Computed values

Cs2K2OAt2 in I4/mmm, #139
functional: LDA
remark: doubtful
hole mass (harmonic mean over directions): 1.954 m_e

ordered Sn0.5Ge0.5Se2 in C2/m, #12, +1.5% equibiaxial strain in (100), other strain components zero
functional: BEEF-vdW
theoretical smallest direct gap: 0.418 eV